A Cl atom (in Cl3Zr; bonded to Zr, and to In of the surface; one of 2 alike) of reacted ZrCl4 (split into Cl3Zr (on In and O) and Cl (on In)) on clean bixbyite In2O3(111) surface (coverage 0.56 per nm²) was studied in r2SCAN ΔSCF on r2SCAN+rVV10 geometries (remark: not checked against measurements; other products may be lower), where its core-level Cl 2p3/2 binding-energy shift (relative to Cl bonded to Zr in gaseous ZrCl4) equals -2.21 eV, its initial-state part of the Cl 2p3/2 shift (relative to Cl bonded to Zr in gaseous ZrCl4) equals -0.98 eV and its final-state (screening) part of the Cl 2p3/2 shift (relative to Cl bonded to Zr in gaseous ZrCl4) equals -1.23 eV.

Within r2SCAN on HSE06 geometries, the point defect N_B in hexagonal BN (at the measured lattice, charge +1, spin 1/2, about D3h symmetry, nucleus: N with 3 B at 1.42 to 1.46 Å, 2.89 Å from the atom with the most spin, mean of 3 alike) (remark: in a test radical the isotropic part was over 25% off the all-electron value) is found to have an isotropic ¹⁴N hyperfine coupling a of 1.70 MHz and an axial ¹⁴N hyperfine coupling b (A∥ = a + 2b) of 1.39 MHz.

Within RPBE//rev-vdW-DF2, the elementary step CHCHCHCHCH* → CHCHCH* + C2H2* on CoSi2(110) with mixed Co/Si termination is found to have an activation barrier from the adsorbed reactant of 0.97 eV.

The point defect S_O in α-Al2O3 (R-3c, rhombohedral) (charge +1, spin 1/2, about C2 symmetry, nucleus: O with 4 Al at 1.87 to 2.07 Å, 2.69 Å from the atom with the most spin, mean of 2 alike) was studied in hybrid DFT (HSE06) (remark: this charge is never the stable one), where its isotropic ¹⁷O hyperfine coupling a equals -25.6 MHz, its axial ¹⁷O hyperfine coupling b (A∥ = a + 2b) equals -14.0 MHz, its quadrupole coupling eQVzz/h of ¹⁷O equals 2.16 MHz, its field-gradient asymmetry η equals 0.75, its net spin on the atom (in its Voronoi cell) equals 0.084 electrons and its net s spin on the atom (in its PAW sphere) equals 0.004 electrons.

Cleavage fracture on (001) planes in tetragonal BaTiO3 (P4mm, tetragonal) (tetragonal perovskite structure, cut between atomic planes 1.97 Å apart, with O outermost on one side and Ba on the other) was studied in DFT (r2SCAN) (remark: in r2SCAN the structure is unstable, or nearly so, even before it's strained), where its traction (at a rigid opening of 1.4 Å) equals 9.60 GPa, its traction (at a rigid opening of 1.9 Å) equals 6.58 GPa, its traction (at a rigid opening of 2.6 Å) equals 4.16 GPa and its traction (at a rigid opening of 3.6 Å) equals 1.92 GPa.

A Ga atom (bonded to 5 O; 3.12 Å from the defect) at an O vacancy with one H 3.5 Å away (charge -1; as H on metal; the missing O was bonded to 2 In and 1 Zn; the metals nearest to the vacant site are In at 1.6 Å, Zn at 1.7 Å, Zn at 1.8 Å, In at 3.6 Å and Zn at 4.0 Å) in amorphous InGaZnO_x (In/Ga/Zn molar ratio 2/1/2) was studied in LAK on r2SCAN geometries (remark: such values missed their lab check; a learned potential made the glass; metals trap two of the electrons, and in HSE06 such forms are almost never as stable as charge +1), where its quadrupole coupling C_Q of ⁷¹Ga equals 25.2 MHz.

tetragonal TaAl3 (I4/mmm, tetragonal) (D022 structure, under a constant hydrostatic pressure of 4 GPa, in shear on (001) along [010], other stresses relaxed, stress and strain counted from the hydrostatic state) was studied in DFT (r2SCAN), where its strain normal to the plane (at 1.4% shear strain) equals 0.0 %, its strain normal to the plane (at 3.5% shear strain) equals 0.1 %, its strain normal to the plane (at 7% shear strain) equals 0.4 %, its strain normal to the plane (at 10.5% shear strain) equals 1.0 %, its strain normal to the plane (at 14% shear strain) equals 1.7 % and its strain normal to the plane (at 17.5% shear strain) equals 2.5 %.

The O_i-V_Zr complex in hexagonal Zr4Al3 (P6/mmm, hexagonal) (vacancy on the 2e Zr site) was studied in DFT (r2SCAN) (remark: not checked against measurements; a lower pair with a displaced host atom isn't counted), where its formation energy relative to that of O's most stable site (extreme Zr-rich limit, where a native defect costs no energy) equals 2.46 eV, its formation energy relative to that of O's most stable site (extreme Al-rich limit, where a native defect costs no energy) equals 1.12 eV and its formation energy relative to that of O's most stable site (chemical potentials midway between their two extremes) equals 1.79 eV.

Within PBE0-D3(BJ)/SMD//B3LYP-D4, the aqueous cleavage of the Si-O bond of Si(OSi(OH)3)(OH)2-OSi(OH)3 (a cluster model of SiO2) by water (helped by H3PO4) (3 further explicit waters, etchant at 1 mol/L, associative path) (remark: this method missed its lab check) is found to have a Gibbs energy of the reactant complex relative to the separated reactants (25 °C) of -7.5 kJ/mol, a Gibbs energy of the intermediate relative to the separated reactants (adduct, 25 °C) of 48.9 kJ/mol, a Gibbs energy of the second transition state relative to the separated reactants (Si-O breaks and 2 H transfers, 25 °C) of 66.7 kJ/mol and a Gibbs energy of the product complex relative to the separated reactants (25 °C) of 8.8 kJ/mol.

Within PBEsol on rescaled r2SCAN geometries, the S–vacancy complex in cubic Pt (Fm-3m, cubic) (S next to 8 Pt) (remark: not checked against measurements; run without spin, though r2SCAN would give the crystal moments; the small cell strains the interstitial, raising its energy) is found to have a binding energy of interstitial S to the vacancy (positive if they attract, without zero-point energy) of 2.50 eV and a binding energy of interstitial S to the vacancy (positive if they attract, with zero-point energy from r2SCAN) of 2.53 eV.

An In atom (neighbours O at 2.11, 2.16, 2.17 and 2.21 Å; H at 1.77 Å; nearest metal Zn at 2.98 Å; 1.77 Å from the defect) at an O vacancy holding two H (charge 0; as two H on metals; the missing O was bonded to 1 In and 2 Zn; nearest metals Zn at 1.9 Å, In at 2.1 Å, Zn at 2.1 Å, Zn at 2.8 Å and Zn at 3.0 Å) in amorphous InGaZnO_x (In/Ga/Zn molar ratio 5/1/6) was studied in LAK ΔSCF on r2SCAN geometries (remark: not checked against measurements; a learned potential made the glass; includes a lasting rearrangement of the glass), where its core-level In 3d binding-energy shift (relative to its element's mean in the defect-free film) equals -0.04 eV.

interstitially incorporated B in amorphous Ru72B28 (relaxed from the largest voids, mean over sites) was studied in RPBE on r2SCAN geometries (remark: the same calculation in r2SCAN missed its lab check; a learned potential made the glass; single hops understate the barrier to diffusion), where its barrier of the easiest single hop equals 0.98 eV.

Within rev-vdW-DF2, the band of the O-H stretch of OH bonded to Si (2 modes per cell) at the reacting site before the step O-SiMe3* + [AlMe2(OiPr)]2 → O-Al2Me3(OiPr)2* + SiMe4 (earlier: SiMe3(NMe2) binds at O-H and loses NMe2 as HNMe2) on α-cristobalite SiO2(101) with 4.9 single silanols per nm² (1.6 nm² cell) is found to have a mean length of the stretching bonds of 0.975 Å.

Within HSE06 on r2SCAN geometries, an H on metal at interstitial H (charge -1) in In-Ga-O in the amorphous phase (In:Ga at. ratio 1:1) (remark: such values missed their lab check, which had only other elements; a learned potential made the glass; some sites include a lasting rearrangement of the glass; most sites probably have a lower form) is found to have a size of the quadrupole coupling C_Q of ²H (mean over the 7 sites where it's bonded to 2 In) of 0.060 MHz and a size of the quadrupole coupling C_Q of ²H (mean over the 14 sites where it's bonded to 1 In and 1 Ga) of 0.082 MHz.

N on As's site at the As core of the 30° Shockley partial in GaAs (F-43m) (Burgers vector 1/6⟨112⟩, line along ⟨110⟩, glide plane (111), core structure: glide set, with its core atoms paired along the line, one defect per 16.0 Å of line) was studied in DFT (r2SCAN) (remark: this method missed its lab check in Si; includes the potential of a charged line, which depends on the cell), where its binding energy to the dislocation (positive if they attract, Fermi level 0.1 eV above the valence band) equals 0.63 eV and its binding energy to the dislocation (positive if they attract, Fermi level 0.65 eV above the valence band) equals 1.10 eV.

the neutral complex [Au(NH2OH)(OH)] in water (linear, singlet, ligand bound by 1 amine N, protonated at O on N; ligand, in any protonation state: hydroxylamine) was studied in ωB97M-V/SMD//B3LYP-D4 with no outer waters, where its Wiberg bond order from Au to the ligand's amine N equals 0.39 and its Wiberg bond order from Au to hydroxide equals 0.44.